First-principles data

HISS predicts that a near-interface Si vacancy at SiO₂ on Si(001) (model 3) (8.8 Å into the Si from interface 2, Si coordination 4) (remark: one site in one model; one charge is only metastable; a nearby site is lower; a lower state of another sort isn't counted; the defect moves or rebonds away from this site; the carrier is trapped on other atoms nearby; the same calculation in HSE06 missed its lab check) has a transition level above valence band of Si (-1/-2) of 1.45 eV.
TASK gives a Si dangling bond (backed by three Si) near the interface of HfSiO4 on Si(001) (0.7 Å into the Si from interface 1, the upper (001) face of Si against HfSiO4) (remark: one site in one model; the same calculation in HSE06 failed its lab check) a transition level above valence band of Si (0/-1) of 0.73 eV.